First-principles data

[transition-state theory on PBEsol with r²SCAN+rVV10's prefactor] one adsorbed Ir atom at a B-type step (triangular microfacet) of Ir(111) with an alternating Ir–Sn step edge (remark: the same calculation in r2SCAN+rVV10 missed its lab check on barriers; the adatom is metastable, as it's lower once it enters or rearranges the surface; the added element's arrangement is assumed; the prefactor is assumed, and may be tenfold off): rate per path of descending the step by exchange (25 °C) = 1.3e+07 s⁻¹, rate per path of descending the step by exchange (100 °C) = 1.4e+08 s⁻¹, rate per path of descending the step by exchange (250 °C) = 2.2e+09 s⁻¹, rate per path of descending the step by exchange (400 °C) = 1e+10 s⁻¹
[transition-state theory on PBEsol with r²SCAN+rVV10's prefactor] isolated Cu adatom at an In-alloyed A-type step edge on Cu(111) (In in alternate edge sites) (remark: the same calculation in r2SCAN+rVV10 missed its lab check on barriers; the adatom is metastable, as it's lower once it enters or rearranges the surface; the added element's arrangement is assumed; the prefactor is assumed, and may be tenfold off): rate per path of descending the step by exchange (25 °C) = 1.5e+09 s⁻¹, rate per path of descending the step by exchange (100 °C) = 6.3e+09 s⁻¹, rate per path of descending the step by exchange (250 °C) = 3.3e+10 s⁻¹, rate per path of descending the step by exchange (400 °C) = 8.2e+10 s⁻¹
[transition-state theory on PBEsol] isolated Rh adatom at an W-alloyed A-type step edge on Rh(111) (W in alternate edge sites) (remark: the same calculation in r2SCAN+rVV10 missed its lab check on barriers; the added element's arrangement is assumed; the prefactor is assumed, and may be tenfold off): rate per path of descending the step by exchange (25 °C) = 93000 s⁻¹, rate per path of descending the step by exchange (100 °C) = 2.8e+06 s⁻¹, rate per path of descending the step by exchange (250 °C) = 1.4e+08 s⁻¹, rate per path of descending the step by exchange (400 °C) = 1.2e+09 s⁻¹